First-principles data

| compound | space group | method | E_form [eV/atom] |
|---|---|---|---|
| Ni2Fe3W(PO4)6 | #146 | r2SCAN+U | -2.2 |